Simulation summary

[HSE06] anatase O2Ti, Li interstitial, in the lowest form on its migration path (remark: not checked against measurements): lowest of the three principal elastic dipole components, charge +1, Fermi level pinned to the VBM (positive = lattice dilation) = 2.7 eV, intermediate principal value of the force dipole tensor (elastic dipole, positive for dilation of the crystal) in the +1 charge state, EF at the valence band top = 5.3 eV, highest principal component of the elastic dipole tensor, P_max (charge state +1, Fermi level at the valence band maximum, positive for expansion of the host) = 5.3 eV
[HSE06 (relaxed in HSE06) + transition-state theory with r²SCAN prefactors] oxygen vacancy in amorphous In–Zn–O (In:Zn = 2:1), 168-atom sample no. 2 (remark: a learned potential made the glass; not checked against measurements): activation energy for defect diffusion (charge +2, 100–400 °C) = 1.02 eV, log D0 (base 10, D0 in cm²/s) from the Arrhenius relation D = D0 exp(-Ea/kT), q = +2, 100 to 400 °C = -1.2
[r2SCAN] C_i at the asymmetric 22° GB (10 -9 -1 7)/(5 -11 6 7), hcp Ru, site ranked 42 of 101 from the most stable by a learned potential, 0.84 solute atoms per nm² (remark: not checked against measurements; the solute changed the boundary's structure): impurity segregation energy from the most stable site in the ruthenium bulk (negative if the impurity is bound) = -0.75 eV
[LDA] brookite TiO2 with 2 B for Ti and 1 O vacancy in 16 formula units, lowest arrangement found, stress-free (remark: the same calculation in r2SCAN+rVV10 missed its lab check; these methods wrongly put other TiO2 phases below rutile; the brookite cell's phonons weren't tested): energy difference ΔE relative to the rutile structure = -7.2 meV per formula unit